* Cu2SiTe2Se [Cmc21]: r²SCAN+rVV10 B_0 65 GPa
* Rb8Ta6O19 [R-3]: DFT-r2SCAN net magnetization 0.00 μB/atom
* Fe65Si63 [Pm-3m], NM calculation: DFT-r2SCAN mean atomic volume 10.1 A^3/atom
* SrMg5 (11-21) surface [P6/mmm]: r²SCAN+rVV10 electron work function 3.50 eV